Computed values

We ran r2SCAN on the CsYHgSe₃(110) surface (space group #63) (d_slab = 4.1 Å) and found that its E_vac − E_CBM is 2.8 eV.

When CsSnSb (space group #12) is calculated with r2SCAN, the calculated energy gap is 0.0 eV.

When MgZrO₃ (space group #62) is calculated with HSE06, the electron effective mass is 1.07 mₑ.

We ran vdW-DF-C09 on a neutral Cu vacancy (VCu) (site 2 of 3) in ZrCu₃ (space group #12) (36-site supercell, μ_Zr at the Zr-rich limit) (remark: doubtful: it includes the strain energy of another functional's geometry) and found that its formation enthalpy is 1.4 eV.

We ran optB88-vdW on the YZrHCl(112̄0) surface (space group #160) (d_slab = 7.0 Å) (remark: doubtful: it includes the strain energy of another functional's geometry) and found that its surface energy is 0.8 J m⁻².

We ran rev-vdW-DF2 on a neutral Se vacancy (VSe) (site 1 of 5) in HfTi₄Se₅Te₅ (space group #156) (supercell of 45 atoms) and found that its electronic density of states near the Fermi level (within about 0.4 eV) is 0.552 states/eV per atom.

We ran r²SCAN+SOC on the (10-10) surface of NbMoSi (space group P-62m) (6.0 Å film) and found that its electronic density of states near the Fermi level (within about 0.2 eV) is 0.640 states/eV per atom.

We ran r2SCAN on the (11-20) surface of RhNiSi4 (space group R-3m) (5.8 Å film) and found that its surface energy is 1.5 J m⁻².

We ran PBEsol on a Hf dopant on a Nb site (HfNb) in cubic Nb₃Sn (1 of 24 replaced) and found that its electronic density of states near the Fermi level (within about 0.4 eV) is 1.158 states/eV per atom.

When a neutral P vacancy (VP) (9-fold site) in FeCo₆P₄ (space group #187) (supercell of 33 atoms) is calculated with r2SCAN (remark: not the ground state), the electronic density of states near the Fermi level (within about 0.4 eV) is 0.605 states/eV per atom, the near-E_F spin polarization is -38.08 %, the total magnetic moment per cell is 15.87 μB and the largest on-site spin moment is 2.967 μB.

We ran PBEsol on AcHO₂ (space group #11) and found that its volume per atom is 15 A^3/atom.

When the (11-20) surface of SnZrBr6 (space group R-3) (10.2 Å film) is calculated with HSE06, the ionisation energy is 7.2 eV.

When TaNi₅ (space group #2) is calculated with PBEsol+DMFT, the calculated energy gap is 0.0 eV.

When an As dopant on a S site (AsS) (next to 2 Pb and 4 Sn) in SnPbS₂ (space group #47) (1 of 12 replaced) is calculated with PBEsol, the lattice constant a is 4.100 Å, the unit-cell parameter b is 5.794 Å, the unit-cell parameter c is 12.38 Å, the average nearest-neighbor distance at the 6-coordinate dopant site is 2.883 Å and the change in average atomic volume is -0.233 %.

We ran BEEF-vdW on Ag4TeSe2S3 (space group C2/m) and found that its reflectivity R(λ = 589 nm) is 46.84 %, its refractive index at 589 nm is 2.963, its extinction coefficient k at 589 nm is 2.567, its refractive index at 193 nm is 1.178 and its extinction coefficient k at 193 nm is 1.509.

We ran r²SCAN+D3(BJ) on the (010) surface of Cs3NaTe4 (space group Immm) (9.7 Å film) and found that its surface energy is 0.4 J m⁻².